Calculated properties

| Formula | Symmetry | Theory | Result |
|---|---|---|---|
| Na2HAt | P4/nmm | r²SCAN | electron effective mass 0.49 m_e |
| Sc3CoAu | #69 | r²SCAN | total DOS at the Fermi energy calculated with SOC 0.65 per eV per atom |
| V2CoRh3 | #65 | r²SCAN | size of the Co NMR quadrupolar coupling CQ 29.1 MHz; highest-frequency Co NQR line 6.07 MHz |
| AgCuVO4 | #62 | r²SCAN | electron effective mass me* along the b direction 12 m_e |
| NaSr3Sb2H | #71 | r²SCAN+rVV10 shifted to the HSE06 gap | RI at 589 nm (along a) 3.20; refractive index along the b axis at 589 nm 3.34; index of refraction for c-polarized light (589 nm) 3.22 |
| Ca2AgAu4Ge3 | #115 | r²SCAN | ħω_p 4.87 eV; RMS Fermi velocity 7.28 ×10⁵ m/s; figure of merit ρ0λ 15.6 ×10⁻¹⁶ Ω m²; lowest plasma frequency ωp 4.29 eV; largest principal plasma frequency 5.14 eV; ρλ product along the best axis 13.7 ×10⁻¹⁶ Ω m² |
| BaCuSb2 | #63 | r²SCAN+rVV10 | Cu–Sb nearest-neighbor distance 2.63 Å; Ba–Sb nearest-neighbor distance 3.56 Å |
| Rb7NaSi8 | Pa-3 | r²SCAN | ∂Eg/∂p 139 meV/GPa; theoretical band-gap deformation potential dE_g/d ln V -2.22 eV; theoretical hydrostatic deformation potential of the lowest direct gap (dE/d ln V) -2.38 eV; B 16.0 GPa |
| NiTa8Se8 | #62 | r²SCAN | mean atoms-in-molecules (AIM) charge on Ni -1.45 e; mean atoms-in-molecules (AIM) charge on Ta 1.10 e; mean atoms-in-molecules (AIM) charge on Se -0.92 e |
| LiGaCr4Se8 | #216 | r²SCAN shifted to the HSE06 gap | direct absorption coefficient at 589 nm 17 per μm; ideal solar cell efficiency η (thickness L = 0.5 μm, direct absorption) 13.4 % |
| Mg4In3 | #71 | r²SCAN | width of the photon-energy range with hyperbolic dispersion 0.00 eV; mean interband ε″ (800–2500 nm) 41 |
| PdNpCl6 | #12 | r²SCAN+rVV10 | volume per atom 26.8 Å3/atom |